We ran transition-state theory on HSE06-D3(BJ)//r²SCAN+rVV10 on the reaction O-H* + MoCl5 → O-MoCl4* + HCl at a full inhibitor layer of (3-aminopropyl)triethoxysilane (bound by APTES + H* → SiC7H18NO2* + C2H6O; 1.4 per nm²), less one molecule per cell, on amorphous SiO2 with 4.1 OH per nm² (1.45 nm² cell, gas at 10 Pa) (remark: not checked against measurements; an unconfirmed saddle; one patch of a glass that a learned potential made; the separated products may be too high; the slab has a lower form; with estimated vibrations) and found that its log10 of the net rate per site in s⁻¹, ignoring competing reactions (250 °C) is 2.9, its log10 of the net rate per site in s⁻¹, ignoring competing reactions (400 °C) is 2.7 and its log10 of the net rate per site in s⁻¹, ignoring competing reactions (550 °C) is 2.1.
When the reaction HfCl4 → HfCl3* + Cl* at a full inhibitor layer of trimethoxy(propyl)silane (bound by Si(nPr)(OMe)3 → SiC6H15O3* + ½ H2; 1.9 per nm²), less one molecule per cell, on bare ruthenium(0001) (1.57 nm² cell, gas at 10 Pa) is calculated with transition-state theory on r²SCAN+rVV10 (remark: not checked against measurements; the product can fall back, so it assumes a further step that takes 1 s; with estimated vibrations), the log10 of the net rate per site in s⁻¹, ignoring competing reactions (150 °C) is -2.9, the log10 of the net rate per site in s⁻¹, ignoring competing reactions (250 °C) is -2.2 and the log10 of the net rate per site in s⁻¹, ignoring competing reactions (350 °C) is -1.8.
When the reaction O-H* + MoO2Br2 → O-MoO2Br* + HBr on beta-Si3N4 (0001) with 6.0 OH and 6.0 NH groups per nm² (1.50 nm² cell, gas at 10 Pa) is calculated with transition-state theory on r²SCAN+rVV10 (remark: this method missed its lab check on sticking probabilities; the slab has a lower form), the log10 of the net rate per site in s⁻¹, ignoring competing reactions (150 °C) is -2.0, the log10 of the net rate per site in s⁻¹, ignoring competing reactions (250 °C) is -1.7, the log10 of the net rate per site in s⁻¹, ignoring competing reactions (350 °C) is -1.5 and the log10 of the net rate per site in s⁻¹, ignoring competing reactions (450 °C) is -1.3.
We ran transition-state theory on r²SCAN+rVV10 on the reaction O-H* + MoOF4 → O-MoOF3* + HF at a full inhibitor layer of bis(dimethylamino)dimethylsilane (bound by SiMe2(NMe2)2 + H* → SiC4H12N* + C2H7N; 1.8 per nm²), less one molecule per cell, on amorphous Al2O3 with 7.2 OH per nm² (1.11 nm² cell, gas at 10 Pa) (remark: not checked against measurements; its electronic state is in doubt; one patch of a glass that a learned potential made; the slab has a lower form; with estimated vibrations) and found that its log10 of the net rate per site in s⁻¹, ignoring competing reactions (250 °C) is 4.2, its log10 of the net rate per site in s⁻¹, ignoring competing reactions (400 °C) is 4.2 and its log10 of the net rate per site in s⁻¹, ignoring competing reactions (550 °C) is 4.1.